Simulation summary

crystal  space group  system  functional  remark  result
amorphous 3:1:1 indium-gallium-zinc oxide  -  O atom (bonded to 3 In and 1 Zn; 3.87 Å from the defect) at interstitial H (charge +1; as a hydroxyl; nearest metals In at 2.6 Å, In at 2.6 Å, In at 2.6 Å, Ga at 2.7 Å and In at 2.8 Å)  LAK on r2SCAN geometries  such values missed their lab check; a learned potential made the glass; includes a lasting rearrangement of the glass  electric quadrupole coupling constant C_Q of the O-17 nucleus 2.80 MHz
monoclinic indium gallium zinc oxide  P2/m, no. 10  nitrogen-on-oxygen substitution next to a zinc antisite on the gallium site, cation-ordered structure, O site coordinated by 2 Ga + 2 Zn (mean distance 2.03 Å), total magnetic moment 1 μB for q = -1 and 0 μB for q = -2  r²SCAN  the pair isn't bound at some charges; this method missed its lab check  (2-/-) level relative to the valence band maximum 1.78 eV; (2-/-) level's depth below the conduction band minimum 0.01 eV